Calculated properties

In3AlP2As2 (space group R3m) was studied in DFT (PBEsol), where its calculated bandgap energy equals 0.43 eV. CaIrRh (space group Imma) was studied in MS-B86bl, where its calculated bandgap energy equals 0.00 eV. SrScAgSe3 (space group Cmcm) was studied in r2SCAN+D3(BJ)-ATM, where its calculated bandgap energy equals 1.24 eV. Within N12-SX, Mg3ZnO4 (space group Pm-3m) ((001) biaxial strain, ε = +1%) is found to have a calculated bandgap energy of 4.05 eV. Ti2NbV2Fe (space group C2/m) ((100) plane strained biaxially by -4.5%, remaining dimensions unchanged) was studied in HSE06 hybrid DFT, where its calculated bandgap energy equals 0.00 eV. Within evGW0@PBEsol, GeBi4Te7 (space group P-3m1) (ε = -2.4% along [11-20], all other strain components zero) is found to have a calculated bandgap energy of 0.71 eV. As measured, unstrained GeBi4Te7 (P-3m1) has a band gap of 0.21 eV (electrical resistivity). BaSrPdAl (space group R3m) was studied in HSEsol, where its calculated bandgap energy equals 0.00 eV. Within r2SCAN+rVV10, VSSe (space group P3m1) (at the lattice parameters of HfSSe) is found to have a calculated bandgap energy of 0.00 eV.